Calculated properties

DFT-PBEsol gives α-Zn3P2 (P42/nmc) a formation energy of -0.17 eV per atom. Measurements on it find a formation enthalpy of -38 kcal/mol, or -0.33 eV/atom (298 K).
DFT (LDA) predicts that Sn$_2$Si$_3$C$_2$Ge$_3$ (I-4m2, #119) has a formation energy of 0.42 eV per atom.
DFT (LDA) gives Bi$_2$Sb$_4$O$_8$BrCl (I4/mmm, #139) (remark: doubtful: it includes the strain energy of another functional's geometry) a formation energy of -1.48 eV per atom.
DFT-HSE06 gives Ti6AlAs2 (P-62m) a formation energy of -0.74 eV per atom.
DFT-HSE06 gives Sn$_2$Si$_5$C (I-4, #82) a formation energy of 0.22 eV per atom.
DFT-r2SCAN gives Ir$_4$WMo$_3$Zr$_4$Hf$_4$ (P-43m, #215) a formation energy of -0.55 eV per atom.
DFT-PBEsol gives the Ti-Nb-W-Al compound TiNbWAl (P4mm, #99) a formation energy of -0.23 eV per atom.
LAK gives rock-salt zinc oxide (Fm-3m, #225) (remark: doubtful: it includes the strain energy of another functional's geometry) a formation energy of -1.64 eV per atom. In experiments on ZnO (zincite, P63mc), the formation enthalpy is -348 kJ/mol (298 K).
DFT-r2SCAN predicts that RhSn2 (Fm-3m) has a formation energy of -0.41 eV per atom.
MACE-MPA-0 (machine-learned potential) predicts that B$_{12}$SbP (R3m, #160) has a formation energy of -0.04 eV per atom.
PET-OMat-S (machine-learned potential) gives the zirconium molybdenum nitride ZrMo$_2$N$_3$ (P6$_3$/mcm, #193) a formation energy of -0.76 eV per atom.
rev-vdW-DF2 gives a freestanding sheet of YHBrI (R3m, #160) (1 monolayer) a formation energy of -1.57 eV per atom.
DFT-HSE06 predicts that Cu3Sn2Bi (P63/mmc) (remark: doubtful: it includes the strain energy of another functional's geometry) has a formation energy of 0.04 eV per atom.
SevenNet-l3i5 (machine-learned potential) gives Mg4Ag3Ge (R-3m) a formation energy of -0.19 eV per atom.
PET-MAD-S 1.6 (machine-learned potential) gives NbS$_2$H (R3m, #160) (remark: doubtful: it includes the strain energy of another functional's geometry) a formation energy of -0.92 eV per atom.
PET-OMAD-S (machine-learned potential) gives Pd10Au2In3Bi (Pmmm) a formation energy of -0.40 eV per atom.
DFT-HSE06 gives Y6NiSi2 (P-62m) a formation energy of -0.47 eV per atom.
DFT-HSE06 gives the Mg-Fe compound MgFe$_2$ (P6$_3$/mmc, #194) (remark: doubtful: it includes the strain energy of another functional's geometry) a formation energy of 0.15 eV per atom.
DFT-r2SCAN predicts that La5YAs6 (C2/m) has a formation energy of -1.83 eV per atom.
SevenNet-0 (machine-learned potential) predicts that Ir$_4$Zr$_4$SiGe$_3$ (Pm, #6) has a formation energy of -0.94 eV per atom.
SevenNet-0 (machine-learned potential) gives IrCs$_2$FCl$_5$ (I4mm, #107) a formation energy of -1.47 eV per atom.
SCAN gives the magnesium silver indium selenide MgAgInSe$_3$ (Cm, #8) (remark: doubtful: it includes the strain energy of another functional's geometry) a formation energy of -0.78 eV per atom.
DFT-PBEsol predicts that Ca2MgPAs (Cmc21) has a formation energy of -1.08 eV per atom.
DFT-PBEsol predicts that the silver cadmium bismuth oxide Ag$_3$Cd$_2$BiO$_6$ (C2/m, #12) has a formation energy of -0.69 eV per atom.
PET-OMat-S (machine-learned potential) gives the Fe-Co-Al compound Fe$_5$Co$_6$Al (Immm, #71) a formation energy of -0.15 eV per atom.
PET-MAD-S 1.6+D3(BJ) (machine-learned potential) predicts that a freestanding sheet of At$_2$Br (C2, #5) (1 monolayer) has a formation energy of -0.25 eV per atom.
DFT (LDA) gives the Ba-Au-Sn compound Ba$_2$Au$_2$Sn (Immm, #71) a formation energy of -0.76 eV per atom.
DFT-r2SCAN predicts that the strontium platinum copper arsenide Sr$_2$PtCu$_3$As$_4$ (P-4m2, #115) has a formation energy of -0.64 eV per atom.
r2SCAN+D3(BJ) predicts that monoclinic Bi2TeSeS (C2/m, No. 12) has a formation energy of -0.41 eV per atom.
revTPSS predicts that W$_2$SO$_5$ (P4mm, #99) (remark: doubtful: it includes the strain energy of another functional's geometry) has a formation energy of -1.63 eV per atom.
DFT-HSE06 predicts that Mn$_2$PtNi$_5$La$_4$Si$_8$ (I-42m, #121) has a formation energy of -0.82 eV per atom.
DFT-r2SCAN gives the Ir-Rh-Pt compound IrRh$_2$Pt$_{12}$ (I4/m, #87) a formation energy of 0.01 eV per atom.